When RuCuCaSi2 (space group I-4m2) is calculated with MACE-MPA-0 (machine-learned potential), the bulk modulus K is 107 GPa.

We ran PBEsol on ordered ZnSnS1.5Se0.5 (space group Cm) and found that its V/N is 24.7 A^3/atom.